DFT results

| Compound | Case | Functional | Remark | Result |
|---|---|---|---|---|
| amorphous HfO2 film surface with an areal OH density of 6.7/nm² | reaction O-[C3H9Si]* + Hf(OiPr)4 → O-Hf(OiPr)3* + [C3H9Si]OiPr (Hf(OiPr)4 = tetraisopropoxohafnium) at a full inhibitor layer of (dimethylamino)trimethylsilane (bound by SiMe3(NMe2) + H* → SiC3H9* + C2H7N; 2.5 per nm²), in-plane cell area 1.19 nm² | r²SCAN+rVV10 | not checked against measurements; crowded by its periodic images; one patch of a glass that a learned potential made | ΔE‡ (from the adsorbed state) 1.13 eV |
| pristine (100) surface of TiN | reaction Ir(acac)3 → IrC5H7O2* + C5H7O2* + C5H7O2* (in which further bonds part too; Ir(acac)3 = tris(acetylacetonato)iridium), in-plane cell area 1.78 nm² | rev-vdW-DF2//r²SCAN+rVV10 | r2SCAN+rVV10 missed its lab check on barriers; a structure isn't fully relaxed; the adsorbed molecule has a nearly broken bond | ΔE‡ (from the adsorbed state) 0.15 eV |
| NH2-functionalized α-cristobalite SiO2(101) (4.9 groups nm⁻²) | reaction N-H* + Hf(MeCp)2Me(OMe) → N-Hf(MeCp)2(OMe)* + CH4 (Hf(MeCp)2Me(OMe) = methoxo(methyl)bis(methylcyclopentadienyl)hafnium), in-plane cell area 1.63 nm² | rev-vdW-DF2//r²SCAN+rVV10 | r2SCAN+rVV10 missed its lab check on barriers; the slab has a lower form; the surface is metastable, as it has a lower form | ΔE‡ (from the adsorbed state) 1.36 eV; E_TS relative to the separated reactants 0.55 eV |
| Si(100)-(2×1), with one NH2 and one H on each dimer, and every NH2 on the same side of the row | reaction Si-H* + Hf(MeCp)2Me(OMe) → Si-Hf(MeCp)2(OMe)* + CH4 (Hf(MeCp)2Me(OMe) = methoxo(methyl)bis(methylcyclopentadienyl)hafnium), 1.18 nm² cell | r²SCAN+rVV10 | this method missed its lab check on barriers; crowded by its periodic images | ΔE‡ (from the adsorbed state) 1.59 eV |
| Mo(110) with a (2×1) overlayer of 0.5 ML O in threefold hollow sites | reaction Ru(tmm)(CO)3 → Ru(CO)3* + tmm* (Ru(tmm)(CO)3 = tricarbonyl(trimethylenemethane)ruthenium), in-plane cell area 1.12 nm² | optB88-vdW//r²SCAN+rVV10 | r2SCAN+rVV10 missed its lab check on barriers; a lower, reacted state exists; crowded by its periodic images | ΔE‡ (from the adsorbed state) 0.46 eV |
| amorphous Al2O3 film surface with an areal OH density of 7.2/nm² | reaction C10H23Si* + H2 → C10H24Si + H* at a full inhibitor layer of (dimethylamino)dimethyl(octyl)silane (bound by SiMe2(nOct)(NMe2) + H* → SiC10H23* + C2H7N; 2.7 per nm²), in-plane cell area 1.11 nm² | r²SCAN+rVV10 | this method missed its lab check on layers' densities and losses; a lower path may exist; crowded by its periodic images; includes a surface proton's move; one patch of a glass that a learned potential made; other bonds change too; the slab has a lower form | ΔE‡ (from the adsorbed state) 2.41 eV |